{"formula": "monoclinic hafnium(IV) oxide", "case": "substitutional Pd impurity at the Hf site (Pd_Hf), charge -3, spin 1/2, about C1 symmetry, nucleus: Hf with 7 O at 2.05 to 2.32 Å, 2.91 Å from the atom with the most spin", "xc": "PBEsol on HSE06 geometries", "remark": "hardly checked against measurements for such a metal; the isotropic part lacks core polarization", "isotropic component of the ¹⁷⁷Hf hyperfine tensor [MHz]": -3.99, "dipolar ¹⁷⁷Hf hyperfine coupling constant T (A∥ = a_iso + 2T) [MHz]": 0.27}
{"formula": "ferroelectric lithium metatantalate", "sg": "R3c, rhombohedral", "case": "substitutional Ba impurity at the Li site (Ba_Li)", "xc": "HSE", "shortest Ba–O separation, defect charge +1 [angstrom]": 2.37, "magnitude of the Ba displacement from its lattice site for defect charge +1 [angstrom]": 0.51}
{"formula": "dissociation of adsorbed CH3Br to adsorbed CH3 and Br on Sc/Si-terminated ScSi(010) (unit cell with c < a < b)", "xc": "optB88-vdW//rev-vdW-DF2", "remark": "not checked against measurements", "surface reaction energy ΔE, each adsorbate in its own cell [eV]": -2.67}
{"formula": "a-InGaO (In:Ga = 1:1)", "case": "O atom (bonded to 3 Ga; 2.78 Å from the defect) at an O vacancy (charge +2; the missing O was bonded to 3 Ga; nearest metals Ga at 2.2 Å, Ga at 2.2 Å, Ga at 2.8 Å, Ga at 2.9 Å and Ga at 3.5 Å)", "xc": "HSE06 on r2SCAN geometries", "remark": "such values missed their lab check; a learned potential made the glass", "¹⁷O C_Q [MHz]": 5.62}
{"formula": "amorphous In-Ga-Zn oxide (In:Ga:Zn = 1:2:1)", "case": "Ga atom (bonded to 4 O; 3.74 Å from the defect) at an O vacancy (charge +2; the missing O was bonded to 2 Ga and 1 Zn; nearest metals Ga at 2.5 Å, Zn at 2.7 Å, Ga at 2.7 Å, Ga at 2.9 Å and Ga at 3.1 Å)", "xc": "r²SCAN", "remark": "such values missed their lab check; a learned potential made the glass", "quadrupole interaction constant C_Q of the ⁷¹Ga nucleus [MHz]": -22.8, "EFG asymmetry parameter η": 0.66}
{"formula": "the reaction cyclo[CCCH2CH2CCCH2CH2]* → cyclo[CCCH2CH2CCCH2CH]* + H* on Ir(100)", "xc": "optB88-vdW//rev-vdW-DF2", "remark": "the same calculation in rev-vdW-DF2 missed its lab check", "Ea from the adsorbed reactant [eV]": 0.91}
{"formula": "substitutional Pd on the Nb site in amorphous NbN", "case": "mean of the per-site values", "xc": "r²SCAN", "remark": "a learned potential made the glass", "Bader charge of Pd [e]": -0.10, "Bader atomic volume of Pd [Å3]": 16.6, "magnetic moment on Pd [μ_B]": 0, "dNN of Pd [angstrom]": 2.13}
{"formula": "Hf segregated to the coincidence interface between Mo(110) and Ru(0001)", "case": "1.05 nm² of interface per solute atom, supercell with 15:16 surface cells, rotation angle 24.7°, in-plane strains in Ru of 3% and 0.9%", "xc": "RPBE", "remark": "not checked against measurements; an idealized interface, with no sites tried inside the Ru", "segregation energy at the preferred site with respect to the substitutional position in bulk Mo (negative = exothermic) [eV]": -0.32}
{"formula": "wurtzite AlN co-doped with Mg (16.7% of cation sites) and Sn (16.7% of cation sites)", "case": "relaxed lattice parameters and positions (zero stress), one Al32Mg8Sn8N48 SQS, no configurational averaging", "xc": "HSE06 on r2SCAN+rVV10 geometries", "remark": "this method missed its lab check", "calculated band gap (counting any defect levels) [eV]": 2.72}
{"formula": "cubic yttrium sesquioxide", "case": "substitutional F impurity at the O site paired with H at an interstitial site (F_O–H_i), charge -1, spin 1/2, about C1 symmetry, nucleus: Y with 6 O at 2.25 to 2.38 Å, 3.75 Å from the atom with the most spin", "xc": "DD-PBE0 on HSE06 geometries", "net spin within the atom's Voronoi cell [electrons]": 0.127}
{"formula": "platinum", "sg": "Fm-3m, cubic", "case": "Mg on Pt's site at the top of the slip by 1/6[11-2] on (111)", "xc": "r²SCAN", "remark": "not checked against measurements", "E_seg at the site nearest the fault plane, negative for binding [eV]": 0.000, "segregation energy at the lowest-energy site near the fault (negative = bound) [eV]": -0.073, "change in fault energy per 1% of sites, estimated for a dilute random solid solution [mJ/m²]": -5.5}
{"formula": "reaction HCOOH* → HCO* + OH* on Ru(0001) precovered with 1.9 (MeCp) per nm²", "case": "supercell area of 1.59 nm²", "xc": "rev-vdW-DF2", "remark": "not checked against measurements; an adsorbed state may be short-lived", "surface reaction energy ΔE, each adsorbate in its own cell [eV]": -0.63}
{"formula": "columbium carbide", "sg": "Fm-3m, cubic", "case": "Na at an interstitial site (Na_i)", "xc": "r²SCAN", "remark": "not checked against measurements; it pushes an atom of C off its site", "heat of solution of Na from bulk sodium [eV]": 9.35}
{"formula": "amorphous In-Ga-Zn oxide (In:Ga:Zn = 1:4:1)", "case": "O atom (bonded to 2 Ga and 1 Zn at 1.87 to 2.00 Å), defect-free, quenched sample 4", "xc": "r²SCAN", "remark": "such values missed their lab check; a learned potential made the glass", "¹⁷O C_Q [MHz]": 5.19, "EFG asymmetry parameter η": 0.34}
{"formula": "HfSiO4", "sg": "I41/amd", "case": "N on O's site next to Ti on Hf's site, charge 0, spin 1/2, about Cs symmetry, nucleus: O with 1 Si at 1.62 Å and 2 Hf at 2.11 to 2.26 Å, 2.84 Å from the atom with the most spin, mean of 2 alike", "xc": "DD-PBE0 on HSE06 geometries", "¹⁷O Fermi contact term [MHz]": -1.87, "¹⁷O dipolar hyperfine coupling T (A∥ = a_iso + 2T) [MHz]": -2.36, "net spin within the atom's Voronoi cell [electrons]": 0.011}
{"formula": "monoclinic (P21/c) ZrO2 with La on 6.25% of the cation sites and Ta on 6.25% of the cation sites", "case": "clamped to the polar phase's (001) plane at 0% biaxial strain, in its own lowest orientation, one quasi-random Zr28La2Ta2O64 cell", "xc": "r2SCAN+rVV10", "remark": "not checked against measurements", "relative energy (polar Pca2_1 film = 0) [meV per formula unit]": -12.5}
{"formula": "amorphous In-Zn oxide (In:Zn = 1:1)", "case": "Zn atom (bonded to 4 O; 3.58 Å from the defect) at an O vacancy (charge +2; the missing O was bonded to 2 In and 2 Zn; nearest metals In at 2.1 Å, In at 2.2 Å, Zn at 2.4 Å, Zn at 2.7 Å and Zn at 3.3 Å)", "xc": "r²SCAN", "remark": "such values missed their lab check; a learned potential made the glass", "⁶⁷Zn quadrupole coupling constant (C_Q) [MHz]": 24.6, "EFG asymmetry parameter η": 0.27}
{"formula": "amorphous Ga2O3", "case": "O atom (bonded to 3 Ga; 3.81 Å from the defect) at an O vacancy holding two H (charge +2; as one H on metal and a hydroxyl; the missing O was bonded to 3 Ga; nearest metals Ga at 1.9 Å, Ga at 2.3 Å, Ga at 2.5 Å, Ga at 2.7 Å and Ga at 2.9 Å)", "xc": "HSE06 on r2SCAN geometries", "remark": "such values missed their lab check; a learned potential made the glass", "¹⁷O C_Q [MHz]": 5.26}
{"formula": "amorphous In-Ga-Zn oxide (In:Ga:Zn = 2:3:1)", "case": "O atom (bonded to 1 In and 2 Ga; 2.96 Å from the defect) at an O vacancy with one H 2.1 Å away (charge -1; as H on metal; the missing O was bonded to 1 In and 2 Ga; the metals nearest to the vacant site are Ga at 1.6 Å, Ga at 1.6 Å, In at 2.3 Å, Ga at 3.5 Å and Ga at 3.8 Å)", "xc": "LAK on r2SCAN geometries", "remark": "such values missed their lab check; a learned potential made the glass; metals trap two of the electrons, and in HSE06 such forms are almost never as stable as charge +1; the sign means little, as η is near 1", "¹⁷O C_Q [MHz]": 4.04}
{"formula": "elemental tantalum", "sg": "P42/mnm, tetragonal", "case": "B at an interstitial site (B_i), most stable position, B coordination: 7 Ta", "xc": "r²SCAN", "minimum B-Ta distance [angstrom]": 2.10, "B offset from the nearest ideal Ta position [angstrom]": 1.65}
{"formula": "H2O(ads) on Rh(211) with an initial acetylacetonate coverage of 1.7 per nm²", "case": "1.78 nm² cell, acac: acetylacetonate", "xc": "rev-vdW-DF2", "remark": "this method missed its lab check on clean surfaces; the clean surface's cell may differ in width", "weakening of adsorption relative to the clean surface (positive if weaker) [eV]": -0.23}
{"formula": "amorphous InGaZnO4 with 6.9 OH/nm²", "case": "band of the O-H stretch of OH bonded to Ga and Mo (one mode per cell) at the reacting site before the step O-H* + O-MoO2Cl* → (O)2MoO2* + HCl (earlier: MoO2Cl2 binds at O-H and loses Cl as HCl), 1.2 nm² surface cell", "xc": "GGA-PBEsol", "remark": "not checked against measurements; one small patch, and a learned potential made the glass", "infrared band strength per cell for out-of-plane polarisation [km/mol]": 18}
{"formula": "α-cristobalite SiO2(101) with 4.9 single silanols per nm²", "case": "reaction Ta-O-H* + SiCl4 → Ta-O-SiCl3* + HCl (next cycle's ligand exchange; following O-H* + TaCl5 → O-TaCl4* + HCl and then O-TaCl4* + H2O → O-TaCl3(OH)* + HCl and then O-TaCl3(OH)* + H2O → O-TaCl2(OH)2* + HCl and then O-TaCl2(OH)2* + H2O → O-TaCl(OH)3* + HCl and then O-TaCl(OH)3* + H2O → O-Ta(OH)4* + HCl; the grafted Ta is bonded to one O and one OH of the surface), 1.63 nm² cell", "xc": "HSE06-D3(BJ)//r2SCAN+rVV10", "calculated thin-slab band gap including surface states before the reaction [eV]": 6.96, "E_HOMO (slab, vs. vacuum, before reaction) [eV]": -8.42, "lowest unoccupied energy level of the starting slab with respect to vacuum [eV]": -1.46, "calculated thin-slab Eg including surface states after reaction and desorption of any gaseous byproduct [eV]": 6.64, "post-reaction HOMO level of the slab relative to E_vac (any gaseous by-product removed) [eV]": -8.88, "lowest unoccupied orbital energy of the slab on the vacuum scale after the step, once any gaseous product has left [eV]": -2.24}
{"formula": "SiMe3(NHSiMe3) adsorbed on Si0.5Ge0.5(100), with OH on each dimer's Si and H on its Ge, on alternate sides of the row", "case": "molecular adsorbate, areal density 0.82 nm⁻²", "xc": "r2SCAN+rVV10", "remark": "not checked against measurements; one random arrangement of the alloy", "E_ads (negative for stable adsorption) [eV]": -0.83}
{"formula": "the aqueous cleavage of the Si-N bond of Si(NH2)(OH)2-N(SiH3)2 (a cluster model of silicon nitride) by HF with HCl", "case": "3 further explicit waters, etchant at 1 mol/L, its parts already together, associative path", "xc": "ωB97M-V/C-PCM//B3LYP-D4", "remark": "this method missed its lab check; probably overstates the barrier, as another protonated group would leave first; ωB97M-V's Si-N barriers are far below those from measured etch rates", "effective activation Gibbs energy at 25 °C (maximum rise above the lowest preceding minimum, reactants included) [kJ mol⁻¹]": 27.8, "decadic logarithm of the Eyring–Polanyi rate per bond in s⁻¹ at 25 °C with the pre-formed etchant complex at 1 mol dm⁻³": 7.9}
{"formula": "gas-phase dissociative electron attachment e⁻ + Mn(OH)(acac) → Mn(OH)⁻ + acac", "case": "acac: acetylacetonato", "xc": "PBE0-D3(BJ)//ωB97X-D3(BJ)", "remark": "not checked against measurements", "thermochemical threshold at 0 K [eV]": 3.52}
{"formula": "an intermediate of the gas-phase protolysis PtF6 + CH3CH2OH → Pt(CH3CH2O)F5 + HF", "case": "triplet, whose only reacting bonds are the old Pt-F and the new H-F", "xc": "PW6B95-D3(BJ)//ωB97X-D3(BJ)", "remark": "not checked against measurements; strong spin-orbit coupling is left out", "enthalpy relative to the separated reactants at 298 K [kJ mol⁻¹]": -56.9}
{"formula": "Nb2N", "sg": "P-31m", "case": "Sb on N's site, the lowest of the inequivalent sites, rich limits set by the pure elements or spontaneous vacancies, ignoring other compounds", "xc": "optB86b-vdW on r2SCAN geometries", "remark": "not checked against measurements", "dissolution energy of Sb from bulk Sb (Nb-rich) [eV]": 5.71, "dissolution energy of Sb from bulk Sb (N-rich) [eV]": 8.86}
{"formula": "elemental silicon-I", "case": "substitutional C paired with substitutional Te (C_Si–Te_Si), charge +1, spin 1/2, about C3v symmetry, nucleus: Si with 4 Si at 2.35 to 2.36 Å, 5.51 Å from the atom with the most spin, mean of 3 alike", "xc": "PBEsol on HSE06 geometries", "remark": "sensitive to the k-mesh", "net spin within the atom's Voronoi cell [electrons]": 0.011}
{"formula": "ZrSiO4", "sg": "I41/amd", "case": "Ce on Si's site", "xc": "r²SCAN", "QTAIM charge of the Ce atom with the defect in the +2 charge state [e]": 2.32, "QTAIM charge of the Ce atom with the defect in the 0 charge state [e]": 2.31, "QTAIM charge of the Ce atom with the defect in the -1 charge state [e]": 2.05}
{"formula": "first transition state in the aqueous oxidation of the Si-Ge bond of SiH(OH)2-GeH3 (a cluster model of SiGe) by H2O2 with NH3", "case": "3 further explicit waters, etchant at 1 mol/L, its parts already together, multistep oxidation; at this point: Si-O forms and H transfer", "xc": "ωB97M-V/SMD//B3LYP-D4", "Si-Ge Wiberg bond order (bond to the leaving group)": 0.90, "q_IAO(central Si) [e]": 1.24, "IAO charge q(Ge) of the leaving atom [e]": 0.15, "Wiberg bond index of the forming Si–O bond": 0.26}
{"formula": "rock salt AlN with Sb on 8.33% of the cation sites", "case": "stress-free, one quasi-random Al44Sb4N48 cell", "xc": "HSE06 on r2SCAN+rVV10 geometries", "remark": "the same calculation in r2SCAN+rVV10 missed its lab check", "ΔE vs. wurtzite (B4) [meV per formula unit]": 434.3}